First-principles data

r²SCAN+rVV10 with HSE06 band edges + a hydrogenic model with r²SCAN's band mass run on monoclinic diarsenic triselenide (space group P2₁/c, No. 14), nitrogen interstitial (remark: a lower state may be missing) finished: (0/1−) acceptor level above the valence band = 0.08 eV, (0/1−) acceptor level below the conduction band = 1.92 eV
r²SCAN with HSE06 band edges run on 2H-aluminium nitride, tantalum interstitial (remark: a lower state may be missing; the guest may have taken a host atom's site; spin-orbit coupling matters here, and is left out; less sure for a partly filled d or f shell; an unsure finite-size correction; the host's gap may be too narrow) finished: (5+/4+) transition level above the valence band = 1.43 eV, (5+/4+) transition level below the conduction band = 4.16 eV, (4+/3+) transition level above the valence band = 1.83 eV, (4+/3+) transition level below the conduction band = 3.77 eV
r²SCAN+rVV10 with HSE06 band edges run on zinc-blende gallium(III) antimonide, fluorine interstitial (remark: an unsure finite-size correction; a lower state may be missing; spin-orbit coupling matters here, and is left out) finished: (1+/1−) transition level above the valence band = 0.13 eV, (1+/1−) transition level below the conduction band = 0.75 eV
G0W0@r²SCAN + r²SCAN+rVV10 relaxation energies run on 2H-tungsten(IV) sulfide (space group P6₃/mmc, No. 194), cerium-for-tungsten substitution (remark: less sure for a partly filled d or f shell; not converged with the cell's size; not checked against measurements) finished: (1−/2−) double acceptor level above the valence band = 0.86 eV
dielectric-dependent range-separated hybrid r²SCAN run on Al on Sn's site in free-standing monolayer 1T-SnS2 (remark: such values missed their lab check) finished: (1+/1−) transition level above the valence band = 1.49 eV, (1+/1−) transition level below the conduction band = 2.09 eV, defect level ε(+1/-1) with respect to the vacuum level = -6.53 eV
dielectric-dependent range-separated hybrid r²SCAN run on substrate-free 1L-GaSe with one adsorbed Ga atom (remark: such values missed their lab check) finished: (1+/0) donor level above the valence band = 2.63 eV, (1+/0) donor level below the conduction band = 1.10 eV, defect level ε(+1/0) with respect to the vacuum level = -4.16 eV, (0/1−) acceptor level above the valence band = 2.68 eV, (0/1−) acceptor level below the conduction band = 1.06 eV, defect level ε(0/-1) with respect to the vacuum level = -4.12 eV
r²SCAN+rVV10 with HSE06 band edges + a hydrogenic model with r²SCAN's band mass run on rhombohedral germanium(II) telluride, chlorine interstitial (remark: a lower state may be missing; the guest may have taken a host atom's site; spin-orbit coupling matters here, and is left out; this method missed its lab check) finished: (0/1−) acceptor level above the valence band = 0.00 eV, (0/1−) acceptor level below the conduction band = 0.72 eV
DD-r²SCAN run on 4H-carborundum, boron-for-carbon substitution, quasi-cubic C site, spin moment 2 μB in charge state +1 and 1 μB in charge state 0 finished: (1+/0) donor level above the valence band = 0.23 eV, (1+/0) donor level below the conduction band = 3.27 eV